First-principles data

Mo3Cr3Si2 (space group #155) | r2SCAN | nearest-neighbour bond length d(Mo–Cr) 2.36 Å | nearest-neighbour bond length d(Cr–Si) 2.58 Å